DFT results

DFT (PBE) run on KHAs2O6 in P21/c, under biaxial strain of +1.2% in the (100) plane finished: theoretical bandgap = 2.7 eV
GW (G0W0 from PBEsol) run on MoSTe in R3m, under biaxial strain of +2.4% in the (0001) plane finished: theoretical bandgap = 0.6 eV